With rev-vdW-DF2, we obtain for CoWMo$_{6}$ (C2/m) (remark: not the ground state; doubtful: it includes the strain energy of another functional's geometry) an energy of mixing ΔE$_{mix}$ (reference states: WMo$_{3}$ and CoMo$_{3}$, both in space group Immm) of 12.81 meV/atom.